PBE0 run on trigonal Al3P2As (P3m1, no. 156) finished: theoretical VBM–CBM gap = 2.75 eV